Calculated properties

Task: estimate the r2SCAN on HSE06 geometries result for Al on Zr's site next to Ta on Zr's site in monoclinic ZrO2 (P21/c) (charge +1, spin 1/2, about C1 symmetry, nucleus: Ta with 7 O at 1.95 to 2.26 Å, part of the defect, 4.04 Å from the atom with the most spin) (remark: transition-metal guests' couplings missed their lab check; a lower, rearranged state exists; the isotropic part lacks core polarization; in a test radical the isotropic part was over 25% off the all-electron value).
Answer: anisotropic hf constant b(¹⁸¹Ta) (defined by A∥ = a + 2b) 0.27 MHz